First-principles data

Q: What does r²SCAN+rVV10 give for Ba5CrN5 [No. 12] (at 300 K)?
A: The phonon frequency below which 50% of the heat is carried for a grain size of 100 nm is 36 cm^-1 and the phonon frequency below which 90% of the heat is carried for a grain size of 100 nm is 113 cm^-1.

Q: What does DFT-r2SCAN give for sodium yttrium oxide (NaYO2) [No. 15] (at 300 K)?
A: The phonon frequency below which 50% of the heat is carried for a grain size of 100 nm is 88 cm^-1 and the phonon frequency below which 90% of the heat is carried for a grain size of 100 nm is 260 cm^-1.

Q: What does DFT-r2SCAN give for RuPSe [No. 14] (at 600 K)?
A: The phonon frequency below which 50% of the heat is carried for a grain size of 100 nm is 111 cm^-1 and the phonon frequency below which 90% of the heat is carried for a grain size of 100 nm is 194 cm^-1.

Task: estimate the r²SCAN+rVV10 result for CsAuS [No. 63] (at 300 K).
Answer: phonon frequency below which 50% of the heat is carried for a grain size of 100 nm 30 cm^-1 and phonon frequency below which 90% of the heat is carried for a grain size of 100 nm 66 cm^-1

Task: estimate the DFT-r2SCAN result for neodymium oxide (Nd2O3) [No. 206] (at 300 K).
Answer: phonon frequency below which 50% of the heat is carried for a grain size of 100 nm 64 cm^-1 and phonon frequency below which 90% of the heat is carried for a grain size of 100 nm 139 cm^-1

Task: estimate the r²SCAN+rVV10 result for MnGaAlSe4 [No. 82] (at 600 K).
Answer: phonon frequency below which 50% of the heat is carried for a grain size of 100 nm 45 cm^-1 and phonon frequency below which 90% of the heat is carried for a grain size of 100 nm 100 cm^-1

Q: What does r²SCAN+rVV10 give for MgAl2Se4 [No. 166] (at 600 K)?
A: The phonon frequency below which 50% of the heat is carried for a grain size of 100 nm is 78 cm^-1 and the phonon frequency below which 90% of the heat is carried for a grain size of 100 nm is 128 cm^-1.

Task: estimate the DFT-r2SCAN result for MgO [R-3m] (at 300 K).
Answer: phonon frequency below which 50% of the heat is carried for a grain size of 100 nm 250 cm^-1 and phonon frequency below which 90% of the heat is carried for a grain size of 100 nm 402 cm^-1